DFT results

amorphous In-Zn oxide (In:Zn = 2:1), O atom (bonded to 2 In and 1 Zn at 1.98 to 2.12 Å), defect-free, quenched sample 8 by LAK on r2SCAN geometries (remark: such values missed their lab check; a learned potential made the glass) → quadrupole coupling C_Q of ¹⁷O 4.09 MHz
HfZrO4 (Pc), Ga on Hf's site next to Ti on Hf's site, polar orthorhombic phase, Hf and Zr in alternate (001) planes, charge 0, spin 1/2, about C1 symmetry, nucleus: Zr with 7 O at 2.03 to 2.25 Å, 2.18 Å from the atom with the most spin by DFT-HSE06 (remark: hardly checked against measurements for such a metal; a lower, rearranged state exists; the isotropic part is numerically unsure by about 3 MHz; the isotropic part lacks core polarization) → principal ⁹¹Zr hyperfine value (smallest in size) 4.90 MHz, principal ⁹¹Zr hyperfine value (middle in size) 5.74 MHz, principal ⁹¹Zr hyperfine value (largest in size) 6.18 MHz
wurtzite AlN (P63mc), S on N's site next to Zr on Al's site, charge +1, spin 1/2, about Cs symmetry, nucleus: Al with 3 N at 1.85 to 1.86 Å and 1 S at 2.20 Å, 3.75 Å from the atom with the most spin, mean of 2 alike by DFT-HSE06 (remark: the isotropic part lacks core polarization) → principal ²⁷Al hyperfine value (smallest in size) 5.61 MHz, principal ²⁷Al hyperfine value (middle in size) 6.00 MHz, principal ²⁷Al hyperfine value (largest in size) 8.49 MHz
RhAl (Pm-3m), Ru migration by the vacancy mechanism, on Rh's site, paired with a vacancy of Rh, rich limits set by the pure elements or spontaneous vacancies, ignoring other compounds by PBEsol on r2SCAN geometries (remark: the same calculation in r2SCAN missed its lab check; diffusion in real samples may be far faster) → activation energy of diffusion with equilibrium vacancies (Rh-rich) 6.04 eV, activation energy of diffusion with equilibrium vacancies (Al-rich) 4.11 eV
non-crystalline In–Ga–Zn oxide with [In]:[Ga]:[Zn] = 3:2:1, In atom (bonded to 6 O; 3.54 Å from the defect) at an O vacancy (charge +2; the missing O was bonded to 2 In and 1 Ga; nearest metals Ga at 2.1 Å, In at 2.4 Å, In at 2.4 Å, In at 3.5 Å and Ga at 3.7 Å) by LAK on r2SCAN geometries (remark: such values missed their lab check, which had only other elements; a learned potential made the glass) → quadrupole coupling C_Q of ¹¹⁵In -220 MHz
monoclinic hafnia, substitutional nitrogen on the oxygen site neighboring substitutional tin on the hafnium site, charge 0, spin 1/2, on the O site with 3 Hf at a mean 2.08 Å, about C1 symmetry, nucleus: Hf with 6 O at 2.03 to 2.23 Å and 1 N at 2.16 Å, 2.16 Å from the atom with the most spin by PBEsol on HSE06 geometries (remark: this charge is never the stable one; the isotropic part lacks core polarization) → isotropic ¹⁷⁷Hf hyperfine coupling a -20.9 MHz, axial ¹⁷⁷Hf hyperfine coupling b (A∥ = a + 2b) -0.74 MHz
non-crystalline In–Ga–Zn oxide with [In]:[Ga]:[Zn] = 1:2:1, O atom (bonded to 2 In, 1 Ga and 1 Zn; 2.27 Å from the defect) at an O vacancy with one H 2.3 Å away (charge -1; as H on metal; the missing O was bonded to 1 In, 2 Ga and 1 Zn; the metals nearest to the vacant site are Ga at 1.6 Å, In at 1.7 Å, Ga at 2.5 Å, Zn at 2.6 Å and In at 3.7 Å) by DFT-r2SCAN (remark: not checked against measurements; a learned potential made the glass; metals trap two of the electrons, and in HSE06 such forms are almost never as stable as charge +1; without the cell's charged background, about 0.2 eV higher per unit of positive charge; with the core hole its sign may differ) → initial-state O 1s binding-energy shift (relative to its element's mean in the defect-free film) -0.16 eV, initial-state O 1s binding-energy shift (relative to the same atom without the defect) -0.40 eV
reaction Cu(P(CH3)3)(Cp)* → Cu(P(CH3)3)* + (Cp)* on Cu(111) by optB88-vdW//rev-vdW-DF2 (remark: the same calculation in rev-vdW-DF2 missed its lab check; no saddle, as the path falls straight to the products) → energy of the proposed path's top above the adsorbed reactant 0.09 eV, energy of the proposed path's top relative to the gas-phase reactant -1.77 eV